Calculated properties

When Ba2CoAuN (barium cobalt gold nitride) (P4/mmm) (at 1.5 GPa) is calculated with r²SCAN+rVV10, the V/N is 22 Å³ per atom.
We ran GGA-PBEsol on the W-Ru-Al compound WRuAl (I4mm) and found that its room-temperature resistivity is 15 micro-ohm cm.
When Mg3Zn4O7 (R3m) is calculated with SevenNet-l3i5 (machine-learned potential), the V/N is 12 Å³ per atom.
We ran PET-OMat-S (machine-learned potential) on In3GaN2As2 (Cmm2) and found that its Hill shear modulus is 30.01 GPa, its E_Hill is 79.59 GPa, its ν (Hill average) is 0.326, its empirically estimated Vickers hardness is 4.532 GPa, its longitudinal acoustic velocity (polycrystalline average) is 4.433 km s⁻¹ and its isotropic aggregate VS is 2.253 km s⁻¹.
We ran v2-sregTM on K2NaLiSSe (Pmm2) and found that its electron effective mass m* is 0.30 mₑ.
When BaCoSiO6 (P312) is calculated with LAK (remark: not the ground state), the largest on-site spin moment is 1.812 μ_B.
When Cd3Se2S (Cmc21) is calculated with r²SCAN+D4 (remark: doubtful: it includes the strain energy of another functional's geometry), the energy relative to the composition-weighted average of CdS and CdSe in their P63mc forms is 1.751 meV per atom.
When the Hf-Ag compound HfAg2 (P4/nmm) (at 5 GPa) is calculated with GGA-PBEsol (remark: without LO-TO splitting), the highest phonon wavenumber at q = 0 (without LO–TO splitting) is 184 cm-1.
When ordered Sn0.5Ge0.5O2 (Pmmm) (+4.5% uniaxial strain along [100]) is calculated with GGA-PBEsol, the wavenumber of the lowest-lying optical phonon at the Brillouin zone centre (negative if imaginary) is 90.82 cm-1.
We ran GGA-PBEsol on copper(I) tetracyanoborate (P-43m) (-2.4% biaxial strain in the (001) plane) (remark: without LO-TO splitting) and found that its highest phonon wavenumber at q = 0 (without LO–TO splitting) is 2270 cm-1.
When ordered CdSn0.5Ge0.5P2 (I-4) (+3.6% biaxial strain in the (100) plane) is calculated with HSE, the cell parameter along the c axis is 11.63 Å, the calculated density is 4.528 g/cc, the mean nearest-neighbor separation is 2.446 Å, the shortest Sn–neighbor distance in the first coordination shell is 2.537 Å, the d_max from Sn to its first coordination shell is 2.551 Å and the εzz (z normal to the (100) plane) is -3.776 %.
We ran r²SCAN on Ga3BP4 (Amm2) and found that its computed Eg (direct) is 1.112 eV.